DFT results

* Tl3USn2Se6 (C2/m): r2SCAN+rVV10 minimum uranium–selenium bond distance d_min 2.76 Å, minimum tin–selenium bond distance d_min 2.97 Å, minimum thallium–selenium bond distance d_min 3.23 Å
* Na3Ho3HfS8 (R-3m): r2SCAN meta-GGA minimum hafnium–sulfur bond distance d_min 2.58 Å, minimum holmium–sulfur bond distance d_min 2.71 Å, minimum sodium–sulfur bond distance d_min 2.89 Å